First-principles data

CaZnGe (space group P-62m), (10-10) surface, 17.9 Å film / HSE06 / calculated energy gap 0.00 eV
trigonal Mg2Al2S2Se3 (space group P-3m1), two-dimensional crystal, 1-layer / rVV10 / calculated energy gap 1.32 eV
BaSc2O4 (space group I41/amd), Lu substituting for Sc, 1 in 8 / r²SCAN+rVV10 / ΔE_sub -0.09 eV
trigonal CaIr2O6(10-11) surface (space group P-31m), d_slab = 6.6 Å / HSE06 / magnetization M 0.22 Bohr magnetons per atom
orthorhombic La2Cu3Ga (space group Fmmm), neutral La antisite on the Cu site (site 1 of 2), 36-atom supercell / HSE06 / mean density of states in a window of roughly ±0.4 eV centred on E_F 0.641 states/eV per atom
monoclinic Ba4Zn2PNAs2 (space group Pm) / AM05 (remark: doubtful: it includes the strain energy of another functional's geometry) / ΔH_f -0.77 eV/atom
rhombohedral Mg2IrCu3 (space group R-3m), neutral Mg antisite on the Ir site, 24-atom supercell / PBEsol / mean density of states in a window of roughly ±0.4 eV centred on E_F 0.381 states/eV per atom
SbSe2 (space group C2/m), sheet, 2 layers / LDA+SOC / calculated energy gap 0.71 eV
tetragonal CaPt2ZnSi (space group P4/nmm), neutral Ca-site vacancy, 30-atom supercell / PBEsol / mean density of states in a window of roughly ±0.4 eV centred on E_F 0.434 states/eV per atom
ordered GaTe0.5S0.5, Ge substituting for Ga (next to 1 Ga, 1 S and 2 Te) in a sheet, site fraction 1/16 / r²SCAN / calculated largest spacing between adjacent energy levels near the Fermi level 1.572 eV / calculated E_LUMO − E_HOMO 0.000 eV
tetragonal CsRbH2Cl4 (space group I422) / SG4 (remark: doubtful: it includes the strain energy of another functional's geometry) / ΔH_f -1.27 eV/atom
CaFeC, slab cut parallel to the (100) plane, around 12 Å in thickness, indices relative to the ordered structure's axes, outermost Ca exchanged for Y / v2-sregTM / mean density of states in a window of roughly ±0.2 eV centred on E_F 0.678 states/eV per atom
rhombohedral GeBiGaTe4 (space group R3m), two-dimensional crystal, 1-layer / LDA / mean density of states in a window of roughly ±0.2 eV centred on E_F 0.209 states/eV per atom
monoclinic In2ZrTe3(010) surface (space group C2/m), d_slab = 12.8 Å / vdW-DF-cx (remark: doubtful: it includes the strain energy of another functional's geometry) / γ_surf 0.63 J m⁻²
trigonal TaSn3S7Se (space group P3m1), Sb substituting for Ta, site fraction 1/4 / HSE06+D3(BJ) (remark: doubtful: it includes the strain energy of another functional's geometry) / ΔE_sub 1.72 eV
trigonal Mg2Ag3In(10-10) surface (space group P-3m1), d_slab = 4.1 Å / PBEsol / γ_surf 1.00 J m⁻²
monoclinic In3Ga5Se6S2 (space group Pm), Al substituting for Ga (site 4 of 5), site fraction 1/10 / r²SCAN+D3(BJ)-ATM / ΔE_sub -0.45 eV
tetragonal Pt2Pd (space group I4/mmm), Co substituting for Pt, site fraction 1/18 / optB88-vdW / mean density of states in a window of roughly ±0.4 eV centred on E_F 1.489 states/eV per atom / electron spin polarization in an energy window around E_F -7.82 % / highest spin moment of any atom 2.060 μB
wolframite-type magnesium molybdate, Ru substituting for Mg, site fraction 1/4 / BLYP (remark: doubtful: it includes the strain energy of another functional's geometry) / ΔE_sub 5.46 eV
LaInZnTe2Se (space group Pm) / r²SCAN / shear sound speed (polycrystalline) 1.571 km s⁻¹ / θ_D from elastic constants 159.0 K
Sc6Bi3TeS2 (space group C2/m) / PET-MAD-S 1.6 (machine-learned potential) / shear sound speed (polycrystalline) 2.499 km s⁻¹ / θ_D from elastic constants 289.7 K
BaGaAlTe4, slab cut parallel to the (100) plane, approximately 8 Å thick, indexed in the unit cell of the ordered structure / LDA / IP 5.61 eV
monoclinic CuCdAlS3 (space group Cm) / PBEsol / mean atomic volume 20.0 Å³ per atom
rhombohedral Y4Zn3Al (space group R-3m), Mg substituting for Zn (site 2 of 2), doped with 16.7% magnesium / TM / mean density of states in a window of roughly ±0.4 eV centred on E_F 0.762 states/eV per atom